First-principles data

Compound & Case & Functional & Remark & Optical permittivity along a & Optical permittivity along b & Optical permittivity along c \\
\hline
Sn-doped Sr₂TiO₄ (Ruddlesden-Popper phase, 2 Ti replaced per 4 formula units) & lowest arrangement found, stress-free, space group Cmmm, the ideal Ruddlesden-Popper cell's axes a ≤ b & PBEsol on r²SCAN+rVV10 geometries & this method missed its lab check; its symmetry isn't settled & 4.38 & 4.38 & 4.42 \\
anatase phase of TiO₂ & (101) epilayer, biaxial strain -2%, SG C2/m, parent anatase axes & DFT (LDA) & the same calculation in PBEsol on the r2SCAN+rVV10 structure missed its lab check & 6.67 & 7.06 & 6.21 \\
perovskite-type SrTiO₃ & (111) film clamped to the lattice of SrVO3, space group P-1, pseudocubic axes a ≤ b ≤ c & DFT (LDA) & the same calculation in PBEsol on the r2SCAN+rVV10 structure missed its lab check & 6.30 & 6.31 & 6.31 \\
Ruddlesden–Popper (RP) compound Ca₂HfO₄ & (001) film under -2% biaxial strain, Pbca, axes of the ideal Ruddlesden-Popper cell with a ≤ b & PBEsol on r²SCAN+rVV10 geometries & this method missed its lab check & 4.07 & 4.07 & 4.03 \\
oxygen-deficient Sc-doped rutile TiO₂ (2 Ti-site Sc and 1 O vacancy in 8 f.u.) & most energetically favorable configuration examined, (101) film epitaxially constrained to the IrO₂ lattice, symmetry P1, ideal rutile parent-cell axes & PBEsol on r²SCAN+rVV10 geometries & this method missed its lab check & 5.98 & 5.78 & 6.48 \\
perovskite SrTiO3 with 7 Zr for Ti in 8 formula units & one quasi-random cell, stress-free, space group P-1, pseudocubic axes a ≤ b ≤ c & DFT (LDA) & the same calculation in PBEsol on the r2SCAN+rVV10 structure missed its lab check & 4.82 & 4.84 & 4.86 \\
Ruddlesden–Popper (RP) compound Sr₂TiO₄ & +2% biaxially strained (001) film, I4/mmm structure, axes as in the high-symmetry RP parent cell, a ≤ b & PBEsol on r²SCAN+rVV10 geometries & this method missed its lab check & 5.07 & 5.07 & 4.84 \\
aluminum-doped TiO₂ anatase with interstitial lithium (1 Al in place of Ti and 1 Li_int in 16 formula units) & lowest-energy configuration found, zero stress, space group C2, axes of the ideal anatase cell with a ≤ b & DFT-PBEsol & the same calculation in PBEsol on the r2SCAN+rVV10 structure missed its lab check & 6.54 & 6.54 & 6.01 \\
rutile TiO2 with 2 Nd for Ti and 1 O vacancy in 8 formula units & lowest arrangement found, stress-free, space group P1, the ideal rutile cell's axes a ≤ b & DFT (LDA) & the same calculation in PBEsol on the r2SCAN+rVV10 structure missed its lab check; the rutile cell is partly reconstructed & 5.02 & 5.11 & 5.57 \\
perovskite-type LaScO₃ & coherently strained (001) film, biaxial ε∥ = -2%, P21/m symmetry, referred to pseudocubic axes with b ≥ a & DFT-PBEsol & the same calculation in PBEsol on the r2SCAN+rVV10 structure missed its lab check & 5.15 & 5.00 & 5.15 \\
perovskite-type CaHfO₃ & film orientation: (111), biaxial strain: -2%, SG: P21/c, axes: pseudocubic, a ≤ b ≤ c & DFT-PBEsol & the same calculation in PBEsol on the r2SCAN+rVV10 structure missed its lab check & 4.39 & 4.48 & 4.48 \\
periodically repeated stack of (001)-oriented TiO₂ and GeO₂ layers on a common anatase lattice & repeat unit of 2 then 2 cation planes, zero applied stress, space group P21/m, ideal anatase parent-cell axes, a ≤ b & DFT (LDA) & the same calculation in PBEsol on the r2SCAN+rVV10 structure missed its lab check & 5.32 & 5.31 & 5.10 \\